DFT results

According to PBE+D3(BJ), GeO₄Sn(100) surface (Cmmm, #65) (12.9 Å thick film) has a conduction band minimum below the vacuum level of 7.1 eV.
According to PBEsol, the (110) surface of MgCdSe2 (I-42d) (12.7 Å film) has a conduction band minimum below the vacuum level of 4.2 eV.
At the vdW-DF2 level, the (11-20) surface of ZnGeCSe (R3m) (7.1 Å film) shows a conduction band minimum below the vacuum level of 4.5 eV.
According to HSE06@PBE, a free-standing 2D crystal of Al₂SeTe (R3m, #160) (2 ML) (remark: doubtful) has a conduction band minimum below the vacuum level of 3.5 eV.
In experiments on CuGaSe2 (I-42d), the electron affinity is 4 eV. According to RPBE, chalcopyrite copper gallium selenide(110) surface (4.0 Å thick film) has a conduction band minimum below the vacuum level of 3.5 eV.
According to rev-vdW-DF2, a free-standing 2D crystal of BiGeSbTe₄ (R3m, #160) (2 ML) (remark: doubtful) has a conduction band minimum below the vacuum level of 4.4 eV.
According to PBE0@PBE, the (11-20) surface of HfSiC2 (R3m) (9.8 Å film) has a conduction band minimum below the vacuum level of 2.3 eV.
As measured, TiO2 (phase not stated) has an electron affinity of 4.1 eV. At the PBE level, titania(101̄1) surface (P3₂21, #154) (3.9 Å thick film) shows a conduction band minimum below the vacuum level of 4.7 eV.
According to PBE, 2H-silicon carbide(101̄0) surface (P6₃mc, #186) (H-terminated 5.4 Å slab) has a conduction band minimum below the vacuum level of 1.6 eV.
According to revPBE+D3(BJ), a sheet of BP has a conduction band minimum below the vacuum level of 4.1 eV.
At the PBEsol level, F₃HMgZn(110) surface (Cmcm, #63) (13.5 Å thick film) shows a conduction band minimum below the vacuum level of 2.7 eV.
At the PBE+D3(BJ) level, the (010) surface of Cd3ZnO4 (C2/m) (4.9 Å film) shows a conduction band minimum below the vacuum level of 4.9 eV.
According to LDA, the (110) surface of LiAlH4 (P-43m) (8.5 Å film) has a conduction band minimum below the vacuum level of 3.3 eV.
At the PBEsol level, Cd₆SeTe₅(101̄0) surface (P31m, #157) (13.9 Å thick film) shows a conduction band minimum below the vacuum level of 4.2 eV.
According to r2SCAN+D4, the (100) surface of LaCuOSe (P4/nmm) (4.0 Å film) has a conduction band minimum below the vacuum level of 2.6 eV.
At the rev-vdW-DF2 level, carbon(111) surface (Fd3̄m, #227) (H-terminated 4.1 Å slab) shows a conduction band minimum below the vacuum level of 1.6 eV.